According to MACE-MPA-0+D3(BJ) (machine-learned potential), the (010) surface of Bi3AsSe3 [P21/m] (4.2 Å film) has a surface energy of 0.41 J/m2.

According to r2SCAN+rVV10, a (001) slab of orthorhombic Ti5C4O [Immm] (15.2 Å film) has a density of states within about 0.2 eV of the Fermi level of 0.258 states/eV per atom.